First-principles data

| Crystal | Space group | System | Method | Result |
|---|---|---|---|---|
| NaO | P63/mmc | - | DFT-HSE06 | calculated band gap Eg 3.9 eV |
| Ta2PtPd | Cmmm | +0.5% (001) biaxial strain | HSEsol | V/N 16 A^3/atom |